Calculated properties

With transition-state theory on HSE06-D3(BJ)//r2SCAN+rVV10, we obtain for the reaction O-H* + CoCp2 → O-Co(C5H5)* + CpH (CoCp2 = bis(cyclopentadienyl)cobalt) at a full inhibitor layer of (dimethylamino)trimethylsilane (bound by SiMe3(NMe2) + H* → SiC3H9* + C2H7N; 0.7 per nm²) on methyl-functionalized amorphous SiO₂ (model of SiOCH) with 2.8 Si-CH₃/nm² and 1.4 OH/nm² (1.45 nm² cell, gas at 10 Pa) (remark: not checked against measurements; its electronic state is in doubt; one patch of a glass that a learned potential made; the slab may have a lower form; with estimated vibrations) an Arrhenius-form activation energy for release of the gaseous product from the surface at 250 °C of 0.84 eV and a log10 of the rate coefficient for desorption of the gaseous product in s⁻¹ at 250 °C of 11.1.